Calculated properties

GGA-PBEsol gives U3RuRh2Sn3 (space group No. 174) ((0001) in-plane biaxial strain of +0.5%) a lattice parameter a of 7.265 Å, a c lattice constant of 3.965 Å, a theoretical density of 12.62 g/cm^3, a nearest-neighbor distance averaged over all atoms of 2.786 Å, a shortest U–X distance (X in the first shell) of 2.914 Å and a longest U bond length in the first coordination shell of 3.321 Å.
r²SCAN gives Hf3Ta2Co2 (space group No. 12) (at p = 8 GPa) a lattice parameter a of 10.68 Å, a cell parameter along the b axis of 3.037 Å, a c lattice constant of 7.913 Å, a theoretical density of 14.51 g/cm^3, a nearest-neighbor distance averaged over all atoms of 2.522 Å and a shortest Hf–X distance (X in the first shell) of 2.500 Å.
r²SCAN gives InAs (space group P63/mmc) a lattice parameter a of 3.991 Å, a c lattice constant of 6.760 Å, a theoretical density of 6.757 g/cm^3 and a nearest-neighbor distance averaged over all atoms of 2.858 Å. Experimentally, InAs (cubic, F-43m) has a density of 5.667 g/cm³ (300 K).
r²SCAN gives Ru2Co3Ni2 (space group R3m) (remark: not the ground state) a lattice parameter a of 2.565 Å, a c lattice constant of 43.46 Å, a theoretical density of 9.986 g/cm^3 and a nearest-neighbor distance averaged over all atoms of 2.503 Å.